Simulation summary

When Sn_Ru in a-Ru70Ta30 (mean over sites) is calculated with RPBE on r2SCAN geometries (remark: not checked against measurements; a learned potential made the glass; sites were chosen for an easy hop of the host's atom), the defect-pair binding energy with a neighbouring V_Ru (positive: attractive, negative: repulsive) is 0.66 eV.
When Hf_Ru in a-Ru50Ta50 (mean over sites) is calculated with r2SCAN (remark: not checked against measurements; a learned potential made the glass; only 1 site gave a value; sites were chosen for an easy hop of the host's atom), the defect-pair binding energy with a neighbouring V_Ru (positive: attractive, negative: repulsive) is 0.09 eV.
We ran PBEsol on r2SCAN geometries on Zn_Ru in a-Ru46W28N26 (mean over sites) (remark: not checked against measurements; a learned potential made the glass; only 2 sites gave a value; sites were chosen for an easy hop of the host's atom) and found that its defect-pair binding energy with a neighbouring V_Ru (positive: attractive, negative: repulsive) is 0.35 eV.
When W on Ru's site in amorphous Ru46W28N26 (mean over sites) is calculated with RPBE on r2SCAN geometries (remark: not checked against measurements; a learned potential made the glass; only 1 site gave a value; sites were chosen for an easy hop of the host's atom), the defect-pair binding energy with a neighbouring V_Ru (positive: attractive, negative: repulsive) is 0.05 eV and the vacancy-hop activation energy relative to Ru self-diffusion (migration barrier difference minus binding energy) is -0.56 eV.